Formula & System & Theory & Remark & Result \\
\hline
t-ZrO2:Gd (P42/nmc) with 12.5% Gd on the cation sublattice and 3.12% charge-compensating V_O on the O sublattice & Zr28Gd4O62 SQS supercell, one configuration, matched to the polar phase's (001) plane at -2% biaxial strain, own lowest-energy orientation & r²SCAN & the same calculation in r2SCAN+rVV10 missed its lab check; the tetragonal cell is distorted, and is tetragonal only on average & one third of the trace of the static dielectric tensor at fixed strain 32.1; static relative permittivity perpendicular to the film (constant strain, fourfold axis normal to the film) 27.4; lowest principal static κ at fixed strain 26.4; intermediate principal low-frequency dielectric constant at constant strain, ionic plus electronic 33.9; largest principal static relative permittivity ε^S 35.9 \\
8-formula-unit anatase TiO2 cell containing 2 substitutional Sc_Ti and 2 interstitial Li_i & most stable ordering identified (P-1), optimized at zero stress, undistorted anatase axes labeled so that a ≤ b, single-domain state at 0 K and fixed strain & r²SCAN+rVV10 with PBEsol's Born charges and ε∞ & this method missed its lab check; functionals give different space groups & orientationally averaged static dielectric constant 68.6; static relative permittivity along the a axis 43.7; static relative permittivity along the b axis 141; static relative permittivity along the c axis 21.5 \\